Within rev-vdW-DF2, MgGeO$_2$ (#62) is found to have a hole effective mass (harmonic mean over directions) of 0.955 m_0.
Within GFN1-xTB (tight binding), W$_4$SSe$_7$ (#6) (sheared by +2.4% between the [010] and [001] axes) (remark: doubtful) is found to have a m$_e$* of 0.58 m_0.